1. MgO, H interstitial, charge +1, C3v symmetry, local vibrational mode: the highest of 2, mainly a stretch of O-H: PBEsol at r2SCAN's lattice mode frequency (harmonic) 3218 cm-1